Q: What does GGA-PBE give for Mo2H3 (P-3m1)?
A: The density is 8.31 g/cm³, the energy above competing phases is -3 meV/atom, the cohesive energy is 3.89 eV/atom and the states at Fermi level is 0.30 per eV per atom.

Q: What does r²SCAN give for LaInOI2 (P4/nmm) (remark: or more)?
A: The electron mass in the heaviest direction is 50 mₑ and the hole mass in the heaviest direction is 50 mₑ.

Task: estimate the r²SCAN result for RaPtO2 (Cmcm).
Answer: calculated band gap 2.18 eV

Q: What does r2SCAN+rVV10 give for CuSb3 (R-3m)?
A: The calculated band gap is 0.00 eV.